DFT results

MnMoN2 in Pbcm
functional: DFT-r2SCAN
principal component of the electric field gradient at the manganese site: -3.88 ×10²¹ V/m²
asymmetry parameter of the electric field gradient at Mn: 0.03
magnitude of the Mn quadrupole coupling constant: 31.0 MHz
highest nuclear quadrupole resonance frequency of manganese: 9.29 MHz
principal component of the electric field gradient at the molybdenum site: -3.24 ×10²¹ V/m²
asymmetry parameter of the electric field gradient at Mo: 0.16

Ca2FeRuB2 in P-4m2
functional: r2SCAN+rVV10
principal component of the electric field gradient at the ruthenium site: 11.4 ×10²¹ V/m²
asymmetry parameter of the electric field gradient at Ru: 0.00
magnitude of the Ru quadrupole coupling constant: 127 MHz
highest nuclear quadrupole resonance frequency of ruthenium: 38.1 MHz
principal component of the electric field gradient at the boron site: 1.18 ×10²¹ V/m²
asymmetry parameter of the electric field gradient at B: 0.24

Tl2Pt3SnS6 in P-3m1
functional: DFT-r2SCAN
principal component of the electric field gradient at the thallium site: -18.5 ×10²¹ V/m²
asymmetry parameter of the electric field gradient at Tl: 0.00
principal component of the electric field gradient at the tin site: 10.9 ×10²¹ V/m²
asymmetry parameter of the electric field gradient at Sn: 0.00
principal component of the electric field gradient at the sulfur site: -7.50 ×10²¹ V/m²
asymmetry parameter of the electric field gradient at S: 0.45

Mg3ReN4 in Pmn21
functional: DFT-r2SCAN
principal component of the electric field gradient at the rhenium site: -15.3 ×10²¹ V/m²
asymmetry parameter of the electric field gradient at Re: 0.36
magnitude of the Re quadrupole coupling constant: 716 MHz
highest nuclear quadrupole resonance frequency of rhenium: 210 MHz

NbV2Sn in Ama2
functional: DFT-r2SCAN
principal component of the electric field gradient at the niobium site: 4.36 ×10²¹ V/m²
asymmetry parameter of the electric field gradient at Nb: 0.43
magnitude of the Nb quadrupole coupling constant: 33.8 MHz
highest nuclear quadrupole resonance frequency of niobium: 5.54 MHz
principal component of the electric field gradient at the tin site: 2.92 ×10²¹ V/m²
asymmetry parameter of the electric field gradient at Sn: 0.61

Rh2Sb in Pnma
functional: DFT-r2SCAN
principal component of the electric field gradient at the antimony site: 10.5 ×10²¹ V/m²
asymmetry parameter of the electric field gradient at Sb: 0.52
magnitude of the Sb quadrupole coupling constant: 138 MHz
highest nuclear quadrupole resonance frequency of antimony: 39.5 MHz

CdZnSn2As4 in I-4
functional: r2SCAN+rVV10
principal component of the electric field gradient at the arsenic site: -15.5 ×10²¹ V/m²
asymmetry parameter of the electric field gradient at As: 0.68
magnitude of the As quadrupole coupling constant: 117 MHz
highest nuclear quadrupole resonance frequency of arsenic: 62.7 MHz

FrK2Ag3P2 in R-3m
functional: r2SCAN+rVV10
principal component of the electric field gradient at the silver site: -21.2 ×10²¹ V/m²
asymmetry parameter of the electric field gradient at Ag: 0.03
principal component of the electric field gradient at the phosphorus site: 1.00 ×10²¹ V/m²
asymmetry parameter of the electric field gradient at P: 0.00

CsBiSnBr6 in P312
functional: r2SCAN+rVV10
principal component of the electric field gradient at the cesium site: -0.48 ×10²¹ V/m²
asymmetry parameter of the electric field gradient at Cs: 0.00
magnitude of the Cs quadrupole coupling constant: 0.040 MHz
highest nuclear quadrupole resonance frequency of cesium: 0.009 MHz
principal component of the electric field gradient at the bismuth site: -1.59 ×10²¹ V/m²
asymmetry parameter of the electric field gradient at Bi: 0.00

La5PtGa2 in Pbam
functional: DFT-r2SCAN
principal component of the electric field gradient at the gallium site: 2.65 ×10²¹ V/m²
asymmetry parameter of the electric field gradient at Ga: 0.45
magnitude of the Ga quadrupole coupling constant: 11.0 MHz
highest nuclear quadrupole resonance frequency of gallium: 5.66 MHz

CaCd2Sb2 in P-3m1
functional: r2SCAN+rVV10
principal component of the electric field gradient at the calcium site: 0.39 ×10²¹ V/m²
asymmetry parameter of the electric field gradient at Ca: 0.00
magnitude of the Ca quadrupole coupling constant: 0.382 MHz
highest nuclear quadrupole resonance frequency of calcium: 0.082 MHz
principal component of the electric field gradient at the cadmium site: 0.72 ×10²¹ V/m²
asymmetry parameter of the electric field gradient at Cd: 0.00

LaB2C in Pbam
functional: DFT-r2SCAN
principal component of the electric field gradient at the lanthanum site: -15.2 ×10²¹ V/m²
asymmetry parameter of the electric field gradient at La: 0.54
magnitude of the La quadrupole coupling constant: 75.7 MHz
highest nuclear quadrupole resonance frequency of lanthanum: 15.7 MHz
principal component of the electric field gradient at the carbon site: 1.14 ×10²¹ V/m²
asymmetry parameter of the electric field gradient at C: 0.78

Zr2NiP in P21/m
functional: DFT-r2SCAN
principal component of the electric field gradient at the nickel site: -2.00 ×10²¹ V/m²
asymmetry parameter of the electric field gradient at Ni: 0.53
magnitude of the Ni quadrupole coupling constant: 7.83 MHz
highest nuclear quadrupole resonance frequency of nickel: 4.09 MHz
principal component of the electric field gradient at the phosphorus site: 0.80 ×10²¹ V/m²
asymmetry parameter of the electric field gradient at P: 0.61

Y3Mg3RhIrCu in P-6
functional: DFT-r2SCAN
principal component of the electric field gradient at the yttrium site: 4.52 ×10²¹ V/m²
asymmetry parameter of the electric field gradient at Y: 0.61
principal component of the electric field gradient at the magnesium site: -0.57 ×10²¹ V/m²
asymmetry parameter of the electric field gradient at Mg: 0.04
magnitude of the Mg quadrupole coupling constant: 2.76 MHz
highest nuclear quadrupole resonance frequency of magnesium: 0.827 MHz

Hf2NiPdCu2Al2 in P-4m2
functional: DFT-r2SCAN
principal component of the electric field gradient at the hafnium site: -1.58 ×10²¹ V/m²
asymmetry parameter of the electric field gradient at Hf: 0.13
magnitude of the Hf quadrupole coupling constant: 129 MHz
highest nuclear quadrupole resonance frequency of hafnium: 27.6 MHz
principal component of the electric field gradient at the nickel site: 0.12 ×10²¹ V/m²
asymmetry parameter of the electric field gradient at Ni: 0.00

AuTeO4 in C2/m
functional: DFT-r2SCAN
principal component of the electric field gradient at the tellurium site: -20.5 ×10²¹ V/m²
asymmetry parameter of the electric field gradient at Te: 0.43

Sc2ZnGa8 in P4/mmm
functional: DFT-r2SCAN
principal component of the electric field gradient at the scandium site: 0.00 ×10²¹ V/m²
principal component of the electric field gradient at the zinc site: 1.67 ×10²¹ V/m²
asymmetry parameter of the electric field gradient at Zn: 0.00
magnitude of the Zn quadrupole coupling constant: 4.91 MHz
highest nuclear quadrupole resonance frequency of zinc: 1.47 MHz

Rb2TlBiBr6 in P21/c
functional: r2SCAN+rVV10
principal component of the electric field gradient at the bismuth site: 2.91 ×10²¹ V/m²
asymmetry parameter of the electric field gradient at Bi: 0.70
magnitude of the Bi quadrupole coupling constant: 29.7 MHz
highest nuclear quadrupole resonance frequency of bismuth: 4.75 MHz

C7H3AsF8N4S3 in P-1
functional: r2SCAN+rVV10
principal component of the electric field gradient at the arsenic site: 1.13 ×10²¹ V/m²
asymmetry parameter of the electric field gradient at As: 0.79
magnitude of the As quadrupole coupling constant: 8.47 MHz
highest nuclear quadrupole resonance frequency of arsenic: 4.66 MHz

Ti2V4Fe3C3 in C2/c
functional: DFT-r2SCAN
principal component of the electric field gradient at the titanium site: 2.23 ×10²¹ V/m²
asymmetry parameter of the electric field gradient at Ti: 0.42
magnitude of the Ti quadrupole coupling constant: 13.3 MHz
highest nuclear quadrupole resonance frequency of titanium: 2.80 MHz

LaY2In6 in P6/mmm
functional: DFT-r2SCAN
principal component of the electric field gradient at the lanthanum site: -3.82 ×10²¹ V/m²
asymmetry parameter of the electric field gradient at La: 0.00
magnitude of the La quadrupole coupling constant: 19.0 MHz
highest nuclear quadrupole resonance frequency of lanthanum: 4.07 MHz
principal component of the electric field gradient at the yttrium site: -4.70 ×10²¹ V/m²
asymmetry parameter of the electric field gradient at Y: 0.00

ZrNiPt in Cmcm
functional: DFT-r2SCAN
principal component of the electric field gradient at the zirconium site: -4.36 ×10²¹ V/m²
asymmetry parameter of the electric field gradient at Zr: 0.25
magnitude of the Zr quadrupole coupling constant: 18.5 MHz
highest nuclear quadrupole resonance frequency of zirconium: 5.50 MHz
principal component of the electric field gradient at the nickel site: -3.73 ×10²¹ V/m²
asymmetry parameter of the electric field gradient at Ni: 0.05

Mg2SnBr6 in P-31m
functional: r2SCAN+rVV10
principal component of the electric field gradient at the magnesium site: 0.058 ×10²¹ V/m²
asymmetry parameter of the electric field gradient at Mg: 0.00
magnitude of the Mg quadrupole coupling constant: 0.278 MHz
highest nuclear quadrupole resonance frequency of magnesium: 0.083 MHz
principal component of the electric field gradient at the tin site: 2.52 ×10²¹ V/m²
asymmetry parameter of the electric field gradient at Sn: 0.00

Co3RhSb4 in P2/m
functional: DFT-r2SCAN
principal component of the electric field gradient at the rhodium site: -6.07 ×10²¹ V/m²
asymmetry parameter of the electric field gradient at Rh: 0.06